| crystal | space group | system | functional | remark | result |
|---|---|---|---|---|---|
| hexagonal La2O3 | - | antimony atom occupying a lanthanum lattice site (Sb_La), charge -2, on the O site with 4 La at 2.37 to 2.45 Å, atom: Sb with 3 O at 2.17 to 2.30 Å, part of the defect | r2SCAN ΔSCF | such values missed their lab check, which had only other elements | Sb 3d core-level binding energy shift relative to substitutional Sb on the La site in charge state +2 -2.19 eV; initial-state component of the Sb 3d XPS chemical shift, referenced to antimony substituting for lanthanum in the +2 charge state -1.88 eV; final-state component of the Sb 3d CLS (vs. Sb_La with q = +2) -0.31 eV |
| β-Ga2O3 | C2/m, No. 12 | antimony atom occupying a gallium lattice site (Sb_Ga), charge 0, on the Ga site with 6 O at 1.94 to 2.07 Å, atom: Sb with 6 O at 2.12 to 2.37 Å, part of the defect | HSE06 ΔSCF on r2SCAN geometries | such values missed their lab check, which had only other elements | Sb 3d core-level binding energy shift relative to substitutional Sb on the Ga site in charge state +2 -2.55 eV |
| Si | - | substitutional antimony adjacent to oxygen in an interstitial position (Sb_Si–O_i), charge +1, atom: Sb with 4 Si at 2.54 to 2.56 Å and 1 O at 3.26 Å, part of the defect | HSE06 ΔSCF on r2SCAN geometries | such values missed their lab check, which had only other elements; one k-point can split like atoms by about 0.3 eV | Sb 3d core-level binding energy shift relative to substitutional Sb on the Si site in charge state +1 -0.10 eV |
| rutile SnO2 | P42/mnm | Sb on Sn's site next to a vacancy of O, charge +1, atom: Sb with 5 O at 2.07 to 2.13 Å, part of the defect | HSE06 ΔSCF on r2SCAN geometries | such values missed their lab check, which had only other elements | Sb 3d core-level binding energy shift relative to substitutional Sb on the Sn site in charge state +1 -1.22 eV |
| overlayer of Al2O3 on (001)-oriented GaSb terminated by gallium atoms | - | Sb atom (bonded to 3 Ga at 2.61 to 2.68 Å; 2.1 Å into the GaSb from the interface) in a stack | HSE06 ΔSCF | atoms' shifts narrowly missed their lab check; one small model of the interface | Sb 3d core-electron binding energy shift (ΔCEBE), with the GaSb interior average set to zero -0.52 eV |
| α-quartz O2Si | - | antimony atom occupying a silicon lattice site (Sb_Si), charge -1, atom: Sb with 4 O at 1.98 to 2.09 Å, part of the defect | PBEsol ΔSCF on r2SCAN geometries | such values missed their lab check, which had only other elements; less sure, as charge may have moved towards the hole | Sb 3d core-level binding energy shift relative to substitutional Sb on the Si site in charge state +1 -4.54 eV |
| HfSiO4 | I41/amd | Sb on Hf's site, charge -1, atom: Sb with 8 O at 2.24 to 2.42 Å, part of the defect | r2SCAN ΔSCF | such values missed their lab check, which had only other elements | Sb 3d core-level binding energy shift relative to substitutional Sb on the Hf site in charge state +1 -2.89 eV; initial-state component of the Sb 3d XPS chemical shift, referenced to antimony substituting for hafnium in the +1 charge state -3.23 eV; final-state component of the Sb 3d CLS (vs. Sb_Hf with q = +1) 0.34 eV |
| beta-N4Si3 | - | antimony atom occupying a nitrogen lattice site (Sb_N), charge -2, on the N site with 3 Si at 1.73 to 1.74 Å, atom: Sb with 5 Si at 2.37 to 2.99 Å and 4 N at 2.71 to 2.99 Å, part of the defect | r2SCAN ΔSCF | such values missed their lab check, which had only other elements | Sb 3d core-level binding energy shift relative to substitutional Sb on the Si site in charge state +1 -5.77 eV; initial-state component of the Sb 3d XPS chemical shift, referenced to antimony substituting for silicon in the +1 charge state -5.15 eV; final-state component of the Sb 3d CLS (vs. Sb_Si with q = +1) -0.62 eV |
| α-Al2O3 | R-3c, No. 167 | antimony atom occupying an aluminum lattice site (Sb_Al), charge 0, atom: Sb with 6 O at 2.12 to 2.25 Å, part of the defect | r2SCAN ΔSCF | such values missed their lab check, which had only other elements | Sb 3d core-level binding energy shift relative to substitutional Sb on the Al site in charge state +2 -2.85 eV; initial-state component of the Sb 3d XPS chemical shift, referenced to antimony substituting for aluminum in the +2 charge state -2.89 eV; final-state component of the Sb 3d CLS (vs. Sb_Al with q = +2) 0.04 eV |